Compound  Case  Theory  Isotropic component of the boron-11 hyperfine interaction [MHz]  b(¹¹B) (A∥ = a + 2b) [MHz]  e²qQ/h for ¹¹B [MHz]  Site spin magnetisation (Voronoi-cell integration) [electrons]
zinc-blende boron nitride  point defect Fe_B, charge -1, spin 2, about D2d symmetry, nucleus: B with 4 N at 1.51 to 1.59 Å, 2.59 Å from the atom with the most spin, mean of 4 alike  DD-PBE0 on HSE06 geometries  2.70  1.28  -0.55  0.015